We ran PBE on LaLuTa2O8 (C2) (-1% biaxial strain in the (001) plane) and found that its maximum first-shell bond length around oxygen is 1.973 Å and its out-of-plane strain normal to (001) is 0.933 %.
When Hf2ZrO6 (Immm) is calculated with r2SCAN, the maximum first-shell bond length around oxygen is 2.202 Å.